[rev-vdW-DF2] Al(CH3)2Cl on chlorine-covered, Al-terminated θ-CuAl2(001) (Cl coverage 8.2 nm⁻²), 1.46 nm² cell (remark: the surface itself rearranges): Al-C bond length of the adsorbed species = 1.95 angstrom, Al-Cl bond length of the adsorbed species = 2.14 angstrom